Calculated properties

compound  space group  case  theory  result  observed
ZrTiSn2O6  R3  -  HSE06  net magnetic moment μ 0.00 μB/atom  -
MgPt(BO3)2  R-3  -  r²SCAN  compression modulus 165 GPa  -
Ir2Ga2Sn(0 1 2)  Pcca  slab: large  RPBE  ΔE_H (RPBE) -0.16 eV  -
W4CoNiB4(1 0 0)  Pmmm  non-spin-polarized  r²SCAN  γ_surf 3.74 J m-2  -
CdIn2GeN4  I-42m  -  HSE06  HSE06 hole complexity factor 1.6; HSE06 hole effective mass along the lightest direction 0.56 m0; m_h* in the heaviest direction (HSE06) 1.13 m0; smallest HSE06-calculated vertical energy distance from the hole band to the next band near the VB edge 0.09 eV; assured hole Fermi surface complexity factor (HSE06) 1.6; assured hole density-of-states effective mass (HSE06) 1.14 m0  -
ordered Mg0.2Hg0.8S  I-4m2  -  a fit to the RPA's screening (on r²SCAN's bands)  screening wave vector 1.19 Å⁻¹  -
Bi3InS6  R3m  -  HSE06  calculated VBM–CBM gap 1.46 eV  -
Mg2V4B9  R-3m  -  r²SCAN  volume 9.2 Å^3/atom  -
MgCuGa2(1 1 0)  Pnma  -  r²SCAN  γ_surf 0.76 J m-2  -
BAs3O6  P-1  -  r²SCAN+rVV10  self-trapping energy of the electron polaron 1.06 eV; self-trapped electron level depth 3.11 eV; E_ST (electron localised on a metal or metalloid) 1.06 eV  -
Cs2TaVN4  I-4  -  HSE06  calculated VBM–CBM gap 2.07 eV  -
SnO2  P21/c  -  r²SCAN+rVV10  formation energy per atom -1.94 eV atom⁻¹  SnO2 (tetragonal, P42/mnm): formation enthalpy = -577.6 kJ/mol, or -1.995 eV/atom (298.15 K)
Mn3Fe3Ge2  P-6m2  -  r²SCAN  formation energy per atom -0.04 eV atom⁻¹  -
K4LiFeSi2O8  Pca21  -  r²SCAN  shear modulus G 31 GPa; E-modulus 79 GPa  -
Ta2CdC  R-3m  -  PBEsol  compression modulus 166 GPa  -
HfS3  P21/m  -  r²SCAN+rVV10  formation energy per atom -1.39 eV atom⁻¹  -